First-principles data

* wurtzite magnesium telluride: PBEsol (remark: doubtful) linear thermal expansion coefficient parallel to the c axis at 300 K 0.399 ppm/K
* RbS₂Sc [R3̄m]: PBE computed Eg^dir 2.502 eV
* B₄PSb₃ [P4̄3m]: PET-MAD-S 1.6 (machine-learned potential) mean phonon thermal conductivity κph at a temperature of 300 K 150.1 W/mK, average κL at 300 K (isotopically pure) 190.1 W/mK
* Rb [Im-3m], at 1.5 GPa: AM05 N(E) within ~0.2 eV of EF 0.877 states/eV per atom, Fermi-surface average of vF 6.773 10⁵ m/s, direction-averaged ωp 4.042 eV, mean ρ0 × λ over crystal directions 20.98 10⁻¹⁶ Ω m² [observed: Rb (Im-3m) at ambient pressure: plasma energy 3.65 eV (from optical plasma edge, core polarisation neglected)]